O vacancy near the amorphous Al2O3/amorphous In3GaZn2O8 interface, 5.2 Å into the amorphous Al2O3 from interface 1, at a site bonded to 4 Al by TASK (remark: one site in one model; one charge is only metastable; the same calculation in HSE06 missed its lab check) -> transition level above valence band of amorphous In3GaZn2O8 (+1/0) 2.61 eV
O vacancy near the amorphous HfO2/amorphous In3GaZn2O8 interface, 0.5 Å into the amorphous In3GaZn2O8 from interface 2 by TASK (remark: one site in one model; a metastable level in HSE06; the glass itself may hold the carrier; the same calculation in HSE06 missed its lab check) -> transition level above valence band of amorphous In3GaZn2O8 (+1/0) 1.50 eV